At the r2SCAN+rVV10 level, a surface Hf atom (bonded to 6 O, and to N of the adsorbate; 2.9 Å below the adsorbate-free surface's top heavy atom) beside intact adsorbed Mo(NMe2)4 on a-HfO2 functionalized with OH at 6.7 groups/nm² (0.84 nm⁻² coverage) (remark: one small patch, and a learned potential made the glass; a lower magnetic state wasn't used; at best metastable, as a reacted form is lower) shows a shortest bond length Hf-O of 2.06 Å, a longest bond length Hf-O of 2.28 Å and a bond length Hf-N (to the adsorbate) of 2.38 Å.

At the HSE06 (partly with r2SCAN force constants) + T-matrix and Boltzmann transport level, Ir on C's site in C in Fd-3m (charge -1, no free-carrier scattering) (remark: the same calculation in r2SCAN missed its lab check on dopants that give free carriers; from a small supercell, whose images affect the defect strongly; the force constants are rough) shows a lattice thermal conductivity at 300 K (1e17 defects/cm³) of 2560 W/(m K), a lattice thermal conductivity at 300 K (1e18 defects/cm³) of 2300 W/(m K), a lattice thermal conductivity at 300 K (1e19 defects/cm³) of 1370 W/(m K) and a lattice thermal conductivity at 300 K (1e20 defects/cm³) of 381 W/(m K).

According to r2SCAN on r2SCAN+rVV10 geometries, a C atom (bonded to N and 3 C; one of 2 alike) of intact adsorbed W(NtBu)2(NMe2)2 on adsorbate-free Cu(111) (0.67 nm⁻² coverage) has a Bader charge of C (ground state) of 0.41 e, a Bader charge of C (with the core hole, counting its charge) of -0.67 e, an adsorbate's gain of Bader electrons with the core hole (which overstates the charge transfer) of 0.53 and a range of the initial-state C 1s shifts over the like atoms (highest less lowest) of 0.25 eV.

At the r2SCAN+rVV10 level, the etch step *OH + *OH → *O + H2O(g) (H2O forming from OH and a neighbouring OH; once the site has reacted with 2 HF) on clean (1-102) face of α-phase Al2O3 (1.22 nm² surface cell) (remark: the initial surface may have a lower form) shows a highest occupied level of the slab (before the step, relative to vacuum) of -7.04 eV and a lowest unoccupied level of the slab (before the step, relative to vacuum) of -2.32 eV.